| Formula | Case | Method | Remark | Result |
|---|---|---|---|---|
| SiPh(OMe)3 adsorbed on Mo(110), with half a layer of O in threefold hollows (2×1) | coverage 0.55 per nm², intact | r2SCAN+rVV10 | not checked against measurements | adsorption energy (negative if bound) -1.72 eV |
| low-density non-crystalline InGaZnO<sub>4</sub> (mass density 5.53 g/cm³) | O atom (bonded to 1 In, 2 Ga and 1 Zn; 3.62 Å from the defect) at interstitial H (charge +1; as a hydroxyl; nearest metals In at 2.6 Å, Ga at 2.6 Å, In at 3.0 Å, Ga at 3.0 Å and Zn at 3.5 Å) | HSE06 on r2SCAN geometries | such values missed their lab check; a learned potential made the glass; includes a lasting rearrangement of the glass | quadrupole coupling C_Q of ¹⁷O -3.53 MHz |
| pristine (0001) facet of α-phase Al<sub>2</sub>O<sub>3</sub> | surface Al atom (bonded to H and 3 O; 0.6 Å above the adsorbate-free surface's top heavy atom) beside reacted SiH3(NEt2) (split into C4H12NSi (on Al and O) and H (on Al)), surface coverage 0.73 nm⁻² | r2SCAN ΔSCF on r2SCAN+rVV10 geometries | its lab check passed, but had no case like this; other products may be lower | core-level Al 2p3/2 binding-energy shift (relative to the substrate's own line) -0.52 eV; initial-state part of the Al 2p3/2 shift (relative to the substrate's own line) -0.79 eV; final-state (screening) part of the Al 2p3/2 shift (relative to the substrate's own line) 0.27 eV |
| orthorhombic Pca2_1 ZrO<sub>2</sub> with La and Al on 3.12% and 3.12% of the cation sites and compensating V_O on 1.56% of the O sites | fully relaxed (zero stress), one Zr<sub>30</sub>LaAlO<sub>63</sub> SQS realization, single ferroelectric domain, Voigt axes 1 ∥ long lattice vector and 3 ∥ P counted from fluorite | DFT (LDA) | not checked against measurements | elastic constant C11 362 GPa; elastic constant C22 341 GPa; elastic constant C33 326 GPa; elastic constant C23 107 GPa; elastic constant C13 108 GPa; elastic constant C12 144 GPa |